Computed values

Formula, Symmetry, Method, Remark, Result
MgZn3STeSe2, Pmm2, GGA-PBEsol, doubtful, hole mass (harmonic mean over directions) 0.550 m_e
TiAuIn, F-43m, GGA-PBEsol, -, hole mass (harmonic mean over directions) 0.961 m_e; shear modulus (Hill average) 46.16 GPa; Young's modulus (Hill average) 122.7 GPa; elastic constant C11 164.9 GPa; elastic constant C12 96.55 GPa
CsRbCa2Sb2, P4mm, TASK, doubtful, hole mass (harmonic mean over directions) 3.261 m_e
CsHgBiBr3Cl3, P1, r2SCAN+D4, doubtful, hole mass (harmonic mean over directions) 7.841 m_e
KGaGe, P63/mmc, rSCAN, -, hole mass (harmonic mean over directions) 0.072 m_e
Zn2SnSeS3, Cm, PBEsol+U, -, hole mass (harmonic mean over directions) 0.436 m_e
InAl4Sb5, I-4, r²SCAN, -, hole mass (harmonic mean over directions) 0.179 m_e
MgAs2, I4122, r²SCAN, -, hole mass (harmonic mean over directions) 0.325 m_e; highest zone-centre vibration of the computed cell 288.3 cm⁻¹
Rb2Na2ThO4, C2/m, r2SCAN+D4, doubtful, hole mass (harmonic mean over directions) 4.815 m_e
Ba2HfPtO6, Fm-3m, r2SCAN-L, doubtful, hole mass (harmonic mean over directions) 2.051 m_e
HgGaAsS, R3m, r²SCAN, -, hole mass (harmonic mean over directions) 0.102 m_e
Mg2HgZnTe3Se, Pm, r2SCAN+D3(BJ), -, hole mass (harmonic mean over directions) 0.582 m_e